Computed values

Q: What does r2SCAN give for tetragonal Y2ScZn [P4mm, no. 99]?
A: The density of states within about 0.2 eV of the Fermi level is 1.103 states/eV per atom, the mean Fermi velocity is 2.095 10⁵ m/s, the Drude plasma energy (mean over directions) is 2.362 eV, the Drude plasma energy (in the basal plane) is 2.604 eV, the Drude plasma energy (along c) is 1.781 eV and the resistivity times mean free path, ρλ (mean over directions) is 25.31 10⁻¹⁶ Ω m².